Simulation summary

With HSE06, we obtain for wurtzite ZnO with Ga on 4.17% of the cation sites and compensating vacancies on 2.08% of the cation sites (stress-free, one quasi-random Zn45Ga2O48 cell) (remark: this method missed its lab check) a calculated band gap (counting any defect levels) of 2.4 eV.
Calculations on cubic rocksalt (B1) AlN with lithium and vanadium substituting 16.7% and 16.7% of the cations, respectively (zero external stress, random alloy modelled by one Al32Li8V8N48 SQS) with PBEsol (remark: the same calculation in HSE06 missed its lab check) yield a calculated band gap (counting any defect levels) of 0.4 eV.
With HSE06 on r2SCAN+rVV10 geometries, we obtain for t-ZrO2 (space group P42/nmc) co-doped with 3.12% Al and 3.12% Y on cation sites plus 1.56% compensating V_O per O site (zero external stress, random alloy modelled by one Zr30AlYO63 SQS) (remark: not checked against measurements) a calculated band gap (counting any defect levels) of 5.5 eV.
Calculations on t-Hf0.5Zr0.5O2 (space group P42/nmc) co-doped with 12.5% Al and 6.25% Ce on cation sites plus 3.12% compensating V_O per O site (zero external stress, random alloy modelled by one Hf13Zr13Al4Ce2O62 SQS) with HSE06 (remark: not checked against measurements; the tetragonal cell is distorted, and is tetragonal only on average) yield a calculated band gap (counting any defect levels) of 4.0 eV.
Calculations on HfO2:Gd,Ti (P21/c monoclinic), Gd on 6.25% and Ti on 3.12% of cation sites, compensating vacancies on 1.56% of O sites (zero external stress, random alloy modelled by one Hf29Gd2TiO63 SQS) with r2SCAN+rVV10 (remark: not checked against measurements; 4f levels left out) yield a calculated band gap (counting any defect levels) of 3.1 eV.
With HSE06 on r2SCAN+rVV10 geometries, we obtain for Pca2_1 HfO2:Ce (12.5% of cation sites) with the dopants placed in successive adjacent cation planes perpendicular to the polar phase's c axis (Hf28Ce4O64 supercell, zero stress) (remark: not checked against measurements) a calculated band gap (counting any defect levels) of 3.9 eV.
Calculations on polar orthorhombic (Pca21) Hf0.5Zr0.5O2 ((111) film at +1% biaxial strain, one quasi-random Hf16Zr16O64 cell, uniform polarization reversal with the polar and spacer layers swapping roles) with HSE06 on r2SCAN+rVV10 geometries (remark: another path to the same state is lower) yield a calculated band gap (at the transition state) of 6.2 eV.
Calculations on polar orthorhombic (Pca21) HfO2 with Mg on 3.12% of the cation sites and compensating vacancies on 1.56% of the O sites (zero external stress, random alloy modelled by one Hf31MgO63 SQS) with LDA (remark: not checked against measurements) yield a calculated band gap (counting any defect levels) of 3.7 eV.
Calculations on ZB GaN containing 25% zinc and 12.5% niobium (cation basis) (zero external stress, random alloy modelled by one Ga30Zn12Nb6N48 SQS) with HSE06 on r2SCAN+rVV10 geometries (remark: this method missed its lab check) yield a calculated band gap (counting any defect levels) of 1.9 eV.
With HSE06 on r2SCAN+rVV10 geometries, we obtain for wurtzite AlN with Mg on 16.7% of the cation sites and Si on 16.7% of the cation sites ((0001) film at +2% biaxial strain, one quasi-random Al32Mg8Si8N48 cell) (remark: this method missed its lab check) a calculated band gap (counting any defect levels) of 4.1 eV.
Calculations on polar orthorhombic (Pca21) ZrO2 with Si on 6.25% of the cation sites (clamped to the polar phase's (001) plane at +2% biaxial strain, in its own lowest orientation, one quasi-random Zr30Si2O64 cell) with HSE06 on r2SCAN+rVV10 geometries (remark: not checked against measurements; the best-oriented polar phase is strongly distorted) yield a calculated band gap (counting any defect levels) of 5.5 eV.
With HSE06 on r2SCAN+rVV10 geometries, we obtain for nitrogen-doped HfO2, monoclinic P21/c polymorph, 3.12% anion-site substitution, 1.56% of O sites vacant as compensation (Hf32O61N2 supercell in its lowest-energy orientation, clamped to the 0% biaxially strained (111) plane of the polar phase) (remark: not checked against measurements; the monoclinic phase is strongly distorted) a calculated band gap (counting any defect levels) of 4.9 eV.
Calculations on brookite TiO2 alloyed with Zr on the Ti sublattice (2 Zr per 8 formula units) (one quasi-random cell, stress-free, space group Pc) with HSE06 on r2SCAN+rVV10 geometries (remark: not checked against measurements; the brookite cell's phonons weren't tested) yield a calculated band gap of 4.2 eV.
Calculations on Mg:Hf0.5Zr0.5O2 in the antipolar Pbca phase, 3.12 cation% Mg, with compensating V_O on 1.56% of O sites (coherent with the (001) plane of the polar phase at +2% biaxial strain, in its own most stable orientation, one SQS supercell (Zr16Hf15MgO63)) with r²SCAN (remark: not checked against measurements) yield a calculated band gap (counting any defect levels) of 4.4 eV.
Calculations on wurtzite ZnO with Mg on 66.7% of the cation sites ((0001) film at -2% biaxial strain, one quasi-random Mg32Zn16O48 cell, uniform polarization reversal through the layered hexagonal structure) with HSE06 on r2SCAN+rVV10 geometries yield a calculated band gap (at the transition state) of 4.6 eV.
With r²SCAN, we obtain for Lu-doped wurtzite GaN with Lu on 16.7% of cation sites ((0001) film, 0% biaxial strain, one Ga40Lu8N48 SQS) (remark: the same calculation in HSE06 missed its lab check) a calculated band gap (counting any defect levels) of 2.4 eV.